| Crystal | System | Functional | Remark | Binding energy of occupied level 1 (counted from the highest, with levels of like energy grouped) [eV] | Binding energy of occupied level 2 (counted from the highest, with levels of like energy grouped) [eV] | Binding energy of occupied level 3 (counted from the highest, with levels of like energy grouped) [eV] | Binding energy of occupied level 4 (counted from the highest, with levels of like energy grouped) [eV] | Binding energy of occupied level 5 (counted from the highest, with levels of like energy grouped) [eV] | Binding energy of occupied level 6 (counted from the highest, with levels of like energy grouped) [eV] |
|---|---|---|---|---|---|---|---|---|---|
| gaseous LuI2 | name: lutetium diiodide | G0W0@ωB97X-D3(BJ)//ωB97X-D3(BJ) | not checked against measurements | 7.2 | 10.0 | 10.0 | 10.4 | 11.4 | 17.2 |